At the WC level, CaLaCu2Si2Ge2 [Cm, No. 8] (2/2 superlattice) shows a D(E) averaged from about 0.4 eV below to about 0.4 eV above EF of 0.325 states/eV per atom.